Calculated properties

Task: estimate the r2SCAN meta-GGA result for V3Mo5 (space group P4/mmm) (at 4 GPa).
Answer: lattice constant a 3.067 Å, cell parameter along the c axis 12.26 Å, theoretical density 9.111 g/cm³, average nearest-neighbor distance ⟨dNN⟩ 2.649 Å, distance from molybdenum to the closest atom in its first coordination shell 2.641 Å and distance from molybdenum to the furthest atom in its first coordination sphere 2.671 Å

Task: estimate the r2SCAN meta-GGA result for LaSi2SrZn2 (space group P-3m1).
Answer: lattice constant a 4.235 Å, cell parameter along the c axis 8.954 Å, theoretical density 4.936 g/cm³ and average nearest-neighbor distance ⟨dNN⟩ 2.731 Å

Task: estimate the r2SCAN meta-GGA result for LaLuNb2O8 (space group Cm).
Answer: lattice constant a 14.93 Å, cell length b 3.891 Å, cell parameter along the c axis 5.522 Å, theoretical density 6.503 g/cm³, average nearest-neighbor distance ⟨dNN⟩ 1.993 Å and β (conventional cell) 91.85 deg

Task: estimate the r2SCAN meta-GGA result for GaAl3N4 (space group C2/m) (-3% biaxial strain in the (001) plane).
Answer: lattice constant a 9.293 Å, cell length b 2.801 Å, cell parameter along the c axis 5.079 Å, theoretical density 5.250 g/cm³, average nearest-neighbor distance ⟨dNN⟩ 1.973 Å and distance from nitrogen to the closest atom in its first coordination shell 1.959 Å